First-principles data

When Sc3V3N8 in P-6, No. 174 is calculated with DFT-PBE (remark: doubtful), the electron band mass is 1.97 m₀.
We ran LAK on TaMo2S3Se3 in P3m1 (remark: doubtful: it includes the strain energy of another functional's geometry) and found that its formation energy from the elements is -0.82 eV/atom.
When W4S5Se3 in Pm, No. 6 (ordered Pm structure with 40% unlike-atom pairs) is calculated with PBE+D3(BJ), the formation energy from the elements is -0.79 eV/atom.
We ran DFT-PBE on a nanosheet of MnPTe3 and found that its workfunction is 4.48 eV.